DFT results

Formula & Space group & System & Theory & Remark & Result \\
\hline
orthorhombic Hf$_{3}$ZrN$_{4}$ & Pmm2 & - & r²SCAN+rVV10 & - & ΔE$_{f}$ -2.05 eV atom⁻¹ \\
TaNbCo4Al6 & I4/mmm & - & HSE & - & density of states within about 0.4 eV of the Fermi energy 0.312 states/eV per atom \\
tetragonal ScCu$_{2}$NiB & P4/mmm & on the lattice of ScIr2NiB & GGA-PBEsol & - & density of states within about 0.2 eV of the Fermi energy 0.558 states/eV per atom; largest single-site spin moment (m$_{max}$) 0.000 μB \\
monoclinic BaSr$_{3}$Pt$_{2}$I$_{2}$ & Pm & - & PET-MAD-S 1.6 (machine-learned potential) & - & bulk modulus 31 GPa \\
tetragonal TiAg$_{5}$ & P4/mmm & - & PBEsol+DMFT & - & long-time d-shell moment in the paramagnet (maximum over sites) 0.594 μB; max. d-shell μ$_{inst}$ 1.776 μB; mass enhancement factor 1.360 \\
monoclinic CdZn$_{2}$Se$_{2}$S & Cc & - & HSE & - & highest phonon frequency at q = 0 for the cell used in the calculation 300.2 1/cm; energy of mixing ΔE$_{mix}$ (reference states: CdZn$_{2}$Se$_{3}$ and CdZn$_{2}$S$_{3}$, both in space group Cc) 1.344 meV per atom \\
hexagonal YOs & P6$_{3}$/mmc & - & MACE-MPA-0 (machine-learned potential) & - & elastic stiffness constant C$_{44}$ 25.58 GPa; Poisson's ratio (Voigt–Reuss–Hill average) 0.336; longitudinal wave speed c$_{L}$ in a polycrystal 4.126 km s⁻¹; shear sound speed (polycrystalline) 2.051 km s⁻¹; elastic Debye temperature θ$_{D}$ 237.8 K \\
orthorhombic Ba$_{2}$Ag$_{2}$Al & Immm & - & TM & - & ΔE$_{f}$ -0.16 eV atom⁻¹ \\
tetragonal TiCoIrSn & I$\bar{4}$m2 & - & GGA-PBEsol & without LO-TO splitting & maximum zone-center phonon frequency (no LO-TO splitting) 276 1/cm \\
rhombohedral AgSn$_{2}$ & R$\bar{3}$m & - & HSE & without LO-TO splitting & maximum zone-center phonon frequency (no LO-TO splitting) 124 1/cm \\
8H-SiC & - & +3% uniaxial strain along [1-100] & r²SCAN & - & mean ε$_{trans}$ -0.381 % \\
tetragonal Ti$_{2}$RuZn & P4/mmm & -2% uniaxial strain along [001] & HSE & - & density of states within about 0.2 eV of the Fermi energy 0.247 states/eV per atom; average Fermi velocity 3.536 10⁵ m/s; ΔE vs. the undeformed cell 2.864 meV per atom; uniaxial tensile stress (negative in compression) -3.102 GPa \\
tetragonal DyTi$_{2}$Co$_{2}$ & I4/mmm & - & GGA-PBEsol & - & a 4.087 Å; lattice constant c 9.739 Å; volumetric mass density 7.677 g/cm^3; mean NN distance 2.492 Å; shortest Co–neighbor distance in the first coordination shell 2.251 Å; longest Co–neighbour distance in the first coordination sphere 2.427 Å \\
cubic Zr$_{4}$GeSn$_{3}$ & P$\bar{4}$3m & - & BLYP & - & density of states within about 0.2 eV of the Fermi energy 0.425 states/eV per atom \\
Ba2SrAs2 & P-3m1 & +1.5% biaxial strain in the (0001) plane & AM05 & - & softest optical mode frequency at q = 0 (negative if unstable) 70.47 1/cm \\
tetragonal Ba$_{2}$CaAl & P4/mmm & on the lattice of Sr2CaAl & r²SCAN & - & density of states within about 0.2 eV of the Fermi energy 0.782 states/eV per atom; isotropically averaged Drude plasma energy 2.937 eV; bare in-plane plasma frequency ω$_{p}$,ab 3.275 eV; free-carrier plasma energy in the c direction 2.103 eV; orientationally averaged ρλ figure of merit 25.32 10⁻¹⁶ Ω m²; basal-plane resistivity scaling figure of merit (ρ$_{0λ}$) 21.16 10⁻¹⁶ Ω m² \\